| Formula | Symmetry | Method | Volume [Å³ per atom] |
|---|---|---|---|
| HgThMoSe6 | #1 | r2SCAN+rVV10 | 27 |
| Ag3B7O13Cl | #219 | r²SCAN | 10 |